Simulation summary

Q: What does r2SCAN+rVV10 give for La4CICl4 [No. 12]?
A: The net magnetization is 0.06 Bohr magnetons per atom.

Q: What does r2SCAN+U give for Ba4Cr2WMoO12 [R-3m]?
A: The net magnetization is 0.00 Bohr magnetons per atom.